[PET-OMat-S (machine-learned potential)] cubic ordered In0.25Al0.75Sb [P-43m], at a pressure of 2 GPa: volume = 30.4 Å³ per atom
[LDA] Cd5Se4Te [R3m]: energy of formation = -0.49 eV per atom
[PBEsol] hexagonal CuPdEu2P2 [P-6m2], constrained to the Ca2PdCuP2 lattice: lowest optical phonon at the zone centre (negative if imaginary) = 60.36 cm⁻¹
[r2SCAN] tetragonal Al2InPAs2 [I-4m2], ε_[110] = -1%, uniaxial: mean transverse strain = 0.340 %
[PET-OMAD-S (machine-learned potential)] trigonal ordered Hg0.5Zn0.5Se [P3m1]: energy of formation = -0.41 eV per atom
[PBEsol] monoclinic Cd4PbTe2Se3 [Cm] (remark: without LO-TO splitting): top optical phonon = 195 cm⁻¹
[MS2] cubic Mo4ZrNb [F-43m]: calculated band gap = 0.00 eV
[PBEsol] tetragonal AgAuCaGe2 [I-4m2]: bulk modulus = 82 GPa
[PET-OMat-S (machine-learned potential)] BaLaS2F [P4/nmm], -1% biaxial strain in the (100) plane (remark: without LO-TO splitting): top optical phonon = 358 cm⁻¹
[mTASK] 15R-SiC, at a pressure of 10 GPa: calculated smallest direct gap = 4.151 eV [experiment: SiC (3C, F-43m) at ambient pressure: smallest direct gap 6.0 eV (298 K)]
[SG4] monoclinic TiTaSi4 [C2/m]: volume = 14.2 Å³ per atom
[HSE06] monoclinic ZnCaP [C2/m]: calculated smallest direct gap = 1.331 eV
[r2SCAN] monoclinic SnCaK4Se2Te2 [Pm]: volume = 41.2 Å³ per atom
[MS-B86bl] tetragonal Ni2ZrP2 [I4/mmm], (100) biaxial strain, ε = +0.5%: volume = 13.0 Å³ per atom
[HISS] monoclinic TaHf2Se4Te2 [C2/m]: calculated band gap = 0.00 eV
[PBEsol+D3(BJ)] InGa2AlO6 [R-3]: calculated band gap = 2.66 eV
[HSE06] MoGaN2 [P3m1]: density of states within about 0.2 eV of the Fermi level = 0.455 states/eV per atom, mean Fermi velocity = 3.789 10⁵ m/s
[r2SCAN+D3(BJ)] orthorhombic SiSSe [Ima2], (010) biaxial strain, ε = -1%: volume = 26.2 Å³ per atom
[AM05] rhombohedral Lu2NS [R3m]: density of states within about 0.2 eV of the Fermi level = 0.381 states/eV per atom, mean Fermi velocity = 4.324 10⁵ m/s
[PBEsol] Zr2CuB2 [Cmmm]: bulk modulus = 170 GPa
[r2SCAN] 3R beta-CuCNS [R3m]: lattice constant a = 3.788 Å, lattice constant c = 16.38 Å, density = 2.977 g/cm³, mean distance to the nearest neighbour = 1.469 Å, shortest distance from S to its first shell of neighbours = 1.661 Å, longest distance from S to its first shell of neighbours = 1.661 Å [experiment: a = 3.856, c = 16.453 Å (β, 3R, single crystal, X-ray diffraction); CuCNS (phase not stated): density 2843 kg/m³ (298 K)]
[r2SCAN] monoclinic ordered In1.5Al0.5S3 [Cm], at a pressure of 6 GPa (remark: doubtful: the cell's symmetry or starting geometry may have kept it from a lower structure): calculated band gap = 0.54 eV
[SOGGA] AuGeP [P3m1]: calculated band gap = 0.00 eV
[r2SCAN+D3(BJ)] monoclinic CsI2 [C2/m], (100) biaxial strain, ε = +1%: mean electronic relative permittivity = 3.982, long-wavelength refractive index (mean over directions) = 1.996